DFT results

Compound  Symmetry  Case  experiment  Functional  Calculated bandgap [eV]
Sb2S3  Pnma  +1.5% strain along [010], no Poisson relaxation  unstrained Sb2S3 (Pnma): band gap = 1.68 eV  PBE0  2.5